Simulation summary

| Compound | Case | Method | Remark | Result |
|---|---|---|---|---|
| gaseous [GaH3]2 | name: gallium trihydride dimer | binary-encounter-Bethe (BEB) theory on G0W0 levels//ωB97X-D3(BJ) | this method missed its lab check | maximum total electron-impact ionization cross section 8.67 Å² |
| gaseous CrO2(OH)2 | name: dihydroxodioxochromium | binary-encounter-Bethe (BEB) theory on G0W0 levels//ωB97X-D3(BJ) | not checked against measurements | maximum total electron-impact ionization cross section 10.3 Å²; electron energy at the ionization cross section maximum 100 eV |
| gaseous AlH(CF3) | name: hydrido(trifluoromethyl)aluminium | binary-encounter-Bethe (BEB) theory on G0W0 levels//ωB97X-D3(BJ) | this method missed its lab check | maximum total electron-impact ionization cross section 8.46 Å² |
| gaseous Ni(CO)(CNMe) | name: carbonyl(methyl isocyanide)nickel | binary-encounter-Bethe (BEB) theory on G0W0 levels//ωB97X-D3(BJ) | not checked against measurements | maximum total electron-impact ionization cross section 15.6 Å²; electron energy at the ionization cross section maximum 92 eV |